Calculated properties

## orthorhombic In8Ga4Sb9P3 (Fmm2)
HSE06 hybrid DFT results
direction-averaged hole mass mh (harmonic mean): 0.076 mₑ

## GeTe2 (I-4)
r2SCAN meta-GGA results
calculated gap between the highest occupied and lowest unoccupied levels: 0.000 eV

## TlGeSbBr6 (P312), neutral Li interstitial, 27-atom cell
HLE16 results
total spin moment per cell: 1.001 Bohr magnetons
largest on-site spin moment: 0.161 Bohr magnetons

## TiTa3RuCo7 (R3m), Fe substituting for Ru, 1 in 4
r2SCAN meta-GGA results
electronic density of states near the Fermi level (within about 0.4 eV): 1.050 states/eV per atom
spin polarization P close to the Fermi level: -6.02 %
largest on-site spin moment: 2.382 Bohr magnetons

## orthorhombic Cr4Ni (Fmmm), (010) surface, 7.7 Å slab
r2SCAN meta-GGA results
surface energy σ: 3.26 J m-2

## tetragonal YMnPt6 (P4/mmm), silver incorporated on the platinum sublattice (AgPt) (next to 4 Mn and 8 Pt), on 1 of 24 sublattice sites
DFT (PBEsol) results
energy of substitution: 0.69 eV

## rhombohedral Mg4Ag3Ge (R-3m), neutral silver vacancy (VAg) (14-fold site), pure-element reservoirs, 32-atom supercell
HSE06 hybrid DFT results
remark: doubtful: it includes the strain energy of another functional's geometry
formation enthalpy: 0.41 eV

## hexagonal CrMo2CN2 (P-6m2)
DFT (PBEsol) results
electronic density of states near the Fermi level (within about 0.2 eV): 0.557 states/eV per atom
Hill shear modulus: 226.9 GPa
E_VRH: 566.4 GPa
C11: 680.0 GPa
C12: 195.3 GPa
C13: 189.9 GPa